| formula | symmetry | functional | result |
|---|---|---|---|
| orthorhombic As₅In₆P | C222 | PET-OMAD-S (machine-learned potential) | modulus of rigidity (Hill average) 26.37 GPa; VRH-averaged elastic modulus E 68.29 GPa; Poisson's ratio (Voigt–Reuss–Hill average) 0.295; Vickers hardness (empirical model) 3.982 GPa; longitudinal acoustic velocity (polycrystalline average) 4.075 km/s; polycrystalline transverse sound velocity 2.199 km/s |
| cubic RhZn₇ | Fm-3m | PBEsol | modulus of rigidity (Hill average) 44.08 GPa; VRH-averaged elastic modulus E 118.3 GPa; elastic modulus C11 155.4 GPa; elastic modulus C12 109.9 GPa; elastic modulus C44 68.48 GPa; Poisson's ratio (Voigt–Reuss–Hill average) 0.342 |
| GeSSe | P21/c | rVV10 | modulus of rigidity (Hill average) 8.03 GPa; VRH-averaged elastic modulus E 20.92 GPa; ω_max(Γ) of the simulation cell 385.1 cm^-1; Poisson's ratio (Voigt–Reuss–Hill average) 0.303 |
| monoclinic As₃BGaIn | Cm | PBEsol | modulus of rigidity (Hill average) 46.64 GPa; VRH-averaged elastic modulus E 116.5 GPa; Poisson's ratio (Voigt–Reuss–Hill average) 0.249; Vickers hardness (empirical model) 7.043 GPa; longitudinal acoustic velocity (polycrystalline average) 4.991 km/s |
| monoclinic AlCo₂Pt₂ | C2/m | EAM (force field) | modulus of rigidity (Hill average) 60.23 GPa; VRH-averaged elastic modulus E 164.7 GPa; Poisson's ratio (Voigt–Reuss–Hill average) 0.367; longitudinal acoustic velocity (polycrystalline average) 4.647 km/s; polycrystalline transverse sound velocity 2.130 km/s; θ_D from elastic constants 301.0 K |
| monoclinic Ag₂CuNi₉ | C2/m | EAM (force field) | modulus of rigidity (Hill average) 44.45 GPa; VRH-averaged elastic modulus E 119.0 GPa; ω_max(Γ) of the simulation cell 287.9 cm^-1; ΔH_mix relative to Ni₃Cu (R-3m) and Ni₃Ag (R-3m) 10.72 meV atom⁻¹; Poisson's ratio (Voigt–Reuss–Hill average) 0.339; longitudinal acoustic velocity (polycrystalline average) 4.467 km/s |
| rhombohedral CdLi₄N₂ | R-3m | SevenNet-0 (machine-learned potential) | modulus of rigidity (Hill average) 36.80 GPa; VRH-averaged elastic modulus E 92.20 GPa; elastic modulus C11 101.4 GPa; elastic modulus C12 30.73 GPa; elastic modulus C13 30.48 GPa; elastic modulus C33 194.7 GPa |
| rhombohedral Mo₃N₂ | R-3c | PET-OMat-S (machine-learned potential) | modulus of rigidity (Hill average) 129.3 GPa; VRH-averaged elastic modulus E 339.9 GPa; elastic modulus C11 468.8 GPa; elastic modulus C12 206.9 GPa; elastic modulus C13 235.5 GPa; elastic modulus C33 457.2 GPa |
| tetragonal GeO₈SiZr₂ | I-4m2 | PBEsol | modulus of rigidity (Hill average) 91.96 GPa; VRH-averaged elastic modulus E 241.1 GPa; ω_max(Γ) of the simulation cell 960.5 cm^-1; ΔH_mix relative to ZrSiO₄ (I41/amd) and ZrGeO₄ (I41/amd) 6.253 meV atom⁻¹; Poisson's ratio (Voigt–Reuss–Hill average) 0.311; longitudinal acoustic velocity (polycrystalline average) 8.168 km/s |
| Hg4Se3Te | R3m | Stillinger-Weber (force field) | modulus of rigidity (Hill average) 16.81 GPa; VRH-averaged elastic modulus E 45.18 GPa; elastic modulus C11 71.36 GPa; elastic modulus C12 36.75 GPa; elastic modulus C13 34.94 GPa; elastic modulus C33 77.05 GPa |
| cubic AsPdY | F-43m | PET-OMAD-S+D3(BJ) (machine-learned potential) | modulus of rigidity (Hill average) 46.80 GPa; VRH-averaged elastic modulus E 124.2 GPa; elastic modulus C11 169.4 GPa; elastic modulus C12 95.35 GPa; elastic modulus C44 54.72 GPa; Poisson's ratio (Voigt–Reuss–Hill average) 0.328 |
| Mg3Ta2NbN6 | C2/m | PET-OMat-S (machine-learned potential) | modulus of rigidity (Hill average) 131.3 GPa; VRH-averaged elastic modulus E 324.9 GPa; ω_max(Γ) of the simulation cell 647.3 cm^-1; ΔH_mix relative to MgTaN₂ (R-3m) and MgNbN₂ (R-3m) -6.343 meV atom⁻¹; Poisson's ratio (Voigt–Reuss–Hill average) 0.237; longitudinal acoustic velocity (polycrystalline average) 6.913 km/s |
| orthorhombic O₅PbTi₂ | Pmmn | PET-MAD-S 1.6 (machine-learned potential) | modulus of rigidity (Hill average) 35.77 GPa; VRH-averaged elastic modulus E 87.94 GPa; Poisson's ratio (Voigt–Reuss–Hill average) 0.229; longitudinal acoustic velocity (polycrystalline average) 4.130 km/s; polycrystalline transverse sound velocity 2.447 km/s; θ_D from elastic constants 340.5 K |
| rhombohedral Ge₉Si | R3m | MACE-MPA-0 (machine-learned potential) | modulus of rigidity (Hill average) 43.20 GPa; VRH-averaged elastic modulus E 108.7 GPa; elastic modulus C11 140.0 GPa; elastic modulus C12 46.31 GPa; elastic modulus C13 38.09 GPa; elastic modulus C33 148.3 GPa |
| InAlB2P4 | Pmm2 | LDA | modulus of rigidity (Hill average) 67.36 GPa; VRH-averaged elastic modulus E 168.6 GPa; Poisson's ratio (Voigt–Reuss–Hill average) 0.251; Vickers hardness (empirical model) 10.17 GPa; longitudinal acoustic velocity (polycrystalline average) 7.430 km/s |
| trigonal Cd₃STe₃Zn | P3m1 | Stillinger-Weber (force field) | modulus of rigidity (Hill average) 23.00 GPa; VRH-averaged elastic modulus E 59.61 GPa; elastic modulus C11 81.71 GPa; elastic modulus C12 34.23 GPa; elastic modulus C13 30.57 GPa; elastic modulus C33 83.95 GPa |